When NiAg8In5 in Pm is calculated with DFT (r2SCAN), the lattice parameter a is 3.129 Å, the lattice parameter b is 4.596 Å and the lattice parameter c is 18.17 Å.
We ran DFT (r2SCAN) on a P_{N} center (next to 2 Hf, 3 Sc and 1 Zr) in ordered ScHf0.75Zr0.25N2 in R-3m (1-in-16 replacement) and found that its mean density of states in a window of roughly ±0.4 eV centred on EF is 0.230 states/eV per atom.
When Co2Ni2IrAl5 in C2/m is calculated with MACE-MPA-0 (machine-learned potential), the G_VRH is 83.75 GPa, the E_VRH is 218.9 GPa, the highest Γ-point phonon frequency of the simulation cell is 358.9 cm⁻¹, the mixing enthalpy with respect to C2/m Co2Ni3Al5 and C2/m Co2Ir3Al5 is 0.633 meV/atom, the Poisson's ratio from the Hill-averaged bulk and shear moduli is 0.306 and the longitudinal acoustic velocity (polycrystalline average) is 6.286 km/s.
We ran hybrid DFT (HSE06) on an In_{Ge} center in SrCu2GeSe4 in Ama2 (dopant: In, 16.7%) (remark: doubtful: the run may have ended in a false, metastable or unconverged electronic or spin state) and found that its computed largest spacing between adjacent energy levels near the Fermi level is 1.672 eV and its computed energy gap between occupied and unoccupied states is 0.000 eV.
When an In_{Ta} center in wolframite-type ScTaO4 in P2/c (1-in-8 replacement) is calculated with r²SCAN+rVV10, the substitution energy is 9.58 eV.
When a neutral V_{Y} center in YSc4AlN6 in P3m1 (48-atom supercell) is calculated with OFR2 (remark: doubtful: the moment doesn't fit the electron count, so bands are partly filled on this k-mesh), the net spin magnetisation per cell is 1.367 Bohr magnetons and the largest local magnetic moment (spin contribution) is 0.131 Bohr magnetons.
When the NiCu3 (100) surface in I4/mmm (film 5.3 angstroms in thickness) is calculated with DFT (r2SCAN), the surface energy is 2.03 J m-2.
When the Sr2AsCl (10-10) surface in R-3m (film 7.7 angstroms in thickness) is calculated with r²SCAN+D3(BJ)+SOC (remark: doubtful: it includes the strain energy of another functional's geometry), the surface energy is 0.89 J m-2.
We ran DFT (r2SCAN) on SrPdF4 in I4/mcm and found that its computed largest spacing between adjacent energy levels near the Fermi level is 2.305 eV and its computed energy gap between occupied and unoccupied states is 1.682 eV.
We ran rSCAN on P substituting for Se (site 1 of 3) in CdHg3Se4 in Pmn21 (1 in 16) (remark: doubtful) and found that its net spin magnetisation per cell is 0.048 Bohr magnetons and its largest local magnetic moment (spin contribution) is 0.005 Bohr magnetons.
When Mg2V3O8 in C2/m is calculated with hybrid DFT (HSE06), the largest local magnetic moment (spin contribution) is 0.832 Bohr magnetons.
When a neutral Li_{I} center in Li2NiO6I in R3 (40-atom supercell) is calculated with DFT (PBEsol), the mean density of states in a window of roughly ±0.4 eV centred on EF is 0.302 states/eV per atom, the electron spin polarization in an energy window around EF is -51.43 %, the net spin magnetisation per cell is 8.004 Bohr magnetons and the largest local magnetic moment (spin contribution) is 1.115 Bohr magnetons.
When the (11-20) surface of InAl4N2P3 in R3m (3.6 Å film) is calculated with SG4, the electron affinity (EA) is 3.54 eV.
We ran DFT (r2SCAN) on the (010) surface of Cu2GeTe3 in Imm2 (12.6 Å film) and found that its mean density of states in a window of roughly ±0.2 eV centred on EF is 0.151 states/eV per atom.
We ran N12 on a neutral Cu_{i} center in ordered Sn0.5Si3.5Ge3C in Imm2 (32-atom supercell) and found that its mean density of states in a window of roughly ±0.4 eV centred on EF is 0.203 states/eV per atom.
When Ni2AgSn4 in R-3m is calculated with DFT (PBEsol), the enthalpy of formation is -0.20 eV per atom.